Computed values

[r²SCAN] hexagonal Mn-Be compound MnBe2 [P63/mmc, no. 194], treated as non-magnetic: bulk modulus K = 201 GPa
[r²SCAN] TlCdCl3 [Pnma]: bulk modulus K = 25 GPa
[r²SCAN] orthorhombic Rb3Na2H5 (rubidium sodium hydride) [Immm, no. 71]: bulk modulus K = 16 GPa
[r²SCAN] trigonal Rh-Ir compound Rh4Ir [P-3m1, no. 164]: bulk modulus K = 301 GPa